First-principles data

Crystal, Symmetry, Method, Shear elastic modulus [GPa], Modulus of elasticity [GPa], Poisson ratio (ν), Mass density [g cm⁻³], Bulk modulus of elasticity [GPa], Universal anisotropy index A^U, expt.
ZrRh3B, "Pm-3m, no. 221", r²SCAN, 106, 276, 0.31, 9.82, 236, 0.24, -
TiNi4Al5, "P4/mmm, no. 123", r²SCAN, 82.1, 210, 0.28, 5.51, 161, 1.7, -
BaSrAl2Ge2, "P-3m1, no. 164", r²SCAN, 38.3, 91.3, 0.19, 4.35, 47.2, 0.26, -
HfPdAuIn, "F-43m, no. 216", r²SCAN, 27.4, 77.4, 0.42, 13.5, 153, 14, -
CaZn2As2, "P-3m1, no. 164", r²SCAN, 41.1, 102, 0.24, 5.12, 65.0, 0.33, "density 5.06 g/cm³ (CaAl2Si2 type, X-ray density, X-ray diffraction)"
ScMnFeB2, I-4m2, r²SCAN, 114, 284, 0.25, 5.54, 188, 2.3, -
AgInZrS4, "Imma, no. 74", r²SCAN, 21.4, 58.5, 0.36, 4.62, 71.7, 1.3, -
Co3RuSb12, "R-3, no. 148", r²SCAN, 52.2, 132, 0.26, 7.60, 93.1, 0.34, -